Simulation summary

Crystal, Space group, Functional, Remark, Formation energy referenced to the P63mc phases of SiGe and SnGe [meV per atom]
Sn5SiGe6, "P31m, no. 157", PW91, doubtful: it includes the strain energy of another functional's geometry, 10.24